Simulation summary

Within r2SCAN-D4//ωB97X-D3(BJ), the gas-phase dissociation Te(NH2)(NHtBu) → Te(NHtBu) + NH2 (remark: not checked against measurements) is found to have a bond dissociation energy (BDE) at 0 K of 2.05 eV.
Within CCSD(T)//ωB97X-D3(BJ), the gas-phase dissociation SeMe(NHtBu) → Se(NHtBu) + CH3 (remark: not checked against measurements) is found to have a bond dissociation energy (BDE) at 0 K of 2.29 eV.